Simulation summary

Crystal  Symmetry  Theory  Hf 5d PDOS at E$_{F}$ (states/eV/Hf atom)  Ge 4s PDOS at E$_{F}$ (states/eV/Ge atom)  Ge 4p PDOS at E$_{F}$ (states/eV/Ge atom)
hexagonal Hf$_{2}$Ge  P$\bar{6}$2m  DFT (r2SCAN)  0.44  0.008  0.081